- double perovskite Ba2MgTeO6: GW (G0W0 from r2SCAN) calculated band gap 4.7 eV
- SrAl2Se2S2 (Cccm): r2SCAN+rVV10 pressure coefficient of the band gap dE_g/dP -33.2 meV/GPa, calculated ∂E_g/∂(ln V) 1.27 eV, calculated derivative of the smallest direct gap with respect to ln V 1.13 eV, hydrostatic bulk modulus 38.4 GPa
- Sc6PtAl5 (Cmmm): DFT-r2SCAN hyperbolic window width 0.00 eV, average interband ε₂ between 800 and 2500 nm 37
- Cs2PbZnCl6 (Fm-3m): r2SCAN+rVV10 volume 29 Å³ per atom
- SrNi2Sn2O7 (I4/mmm), Sn-119 Mossbauer data: DFT-r2SCAN Sn isomer shift δ (vs. CaSnO3 or SnO2) 0.05 mm/s, ΔE_Q(Sn) 0.40 mm/s, EFG V_zz (Sn) -4.78 ×10²¹ V/m², η_Q(Sn) 0.01
- KFeAlH6 (P312): DFT-r2SCAN electron effective mass in the ab plane 1.4 m₀, electron effective mass along c 1.8 m₀
- Co5Al4Si (P4/mmm): DFT-r2SCAN imaginary part of the dielectric constant due to interband transitions at 0.5 eV 45, imaginary part of the dielectric constant due to interband transitions at 0.75 eV 24, imaginary part of the dielectric constant due to interband transitions at 1 eV 17, imaginary part of the dielectric constant due to interband transitions at 1.25 eV 16, imaginary part of the dielectric constant due to interband transitions at 1.5 eV 14, imaginary part of the dielectric constant due to interband transitions at 2 eV 14
- U2SiO8·2H2O (Fddd): DFT-r2SCAN E_g (r2SCAN, no SOC) 2.41 eV
- Sr2ZnMoO6 (C2/m): DFT-r2SCAN 3d orbital population per Zn atom (occupied states) 9.9, normalized first moment of the occupied Zn 3d projected density of states about the VBM -4.16 eV, 4d orbital population per Mo atom (occupied states) 3.4, normalized first moment of the occupied Mo 4d projected density of states about the VBM -4.41 eV, 2p orbital population per O atom (occupied states) 5.1, normalized first moment of the occupied O 2p projected density of states about the VBM -2.27 eV
- AgMnRhCl6 (P-31c): DFT-HSE06 calculated minimum direct band gap 2.82 eV
- C16H12I2MnN8 (C2/c): r2SCAN+rVV10 Mn local moment 4.23 μB
- Ti2VO6 (Pnnm): r2SCAN+U K/G 1.87, longitudinal speed of sound 8.18 km s⁻¹, transverse wave speed c_T 4.57 km s⁻¹, mean sound velocity v_m 5.08 km s⁻¹, Debye temperature T_D 684 K, theoretical minimum κ_L 2.0 W/m-K
- Na3PaU2N6 (C2/m): DFT-r2SCAN energy above hull (E_hull) 0.0 meV atom⁻¹, energy of cohesion 5.43 eV/atom, crystal density 7.81 g/cm^3, SOC-corrected formation energy -1.362 eV/atom
- YbPd2Si2 (I4/mmm): DFT-r2SCAN 3p orbital population per Si atom (occupied states) 2.9, centre of gravity of the occupied Si 3p states with respect to the Fermi energy -3.63 eV
- TbNi4As2 (P4_2/mnm): DFT-r2SCAN Tb 5d PDOS at E_F (states/eV/Tb atom) 0.52, Ni 3d PDOS at E_F (states/eV/Ni atom) 0.90, As 4s PDOS at E_F (states/eV/As atom) 0.022, As 4p PDOS at E_F (states/eV/As atom) 0.37
- DyAl3(BO3)4 (R32): DFT-r2SCAN valence-band separation E_v1 − E_v2 0.03 eV